{"formula": "BiIn2GaO6", "sg": "R3", "xc": "MACE-MPA-0 (machine-learned potential)", "remark": "without LO-TO splitting", "highest optical phonon frequency at Γ [cm⁻¹]": 574}
{"formula": "hexagonal WSTe", "sg": "P6̄m2", "case": "+2.4% (0001) biaxial strain, out-of-plane dimension fixed", "xc": "PET-MAD-S 1.6+D3(BJ) (machine-learned potential)", "remark": "without LO-TO splitting", "highest optical phonon frequency at Γ [cm⁻¹]": 400}
{"formula": "trigonal Zn₆S₂Se₃Te", "sg": "P3m1", "xc": "LDA", "remark": "without LO-TO splitting", "highest optical phonon frequency at Γ [cm⁻¹]": 333}
{"formula": "GeSnO3", "sg": "Amm2", "case": "at 5 GPa", "xc": "PET-OMat-S (machine-learned potential)", "remark": "without LO-TO splitting", "highest optical phonon frequency at Γ [cm⁻¹]": 714}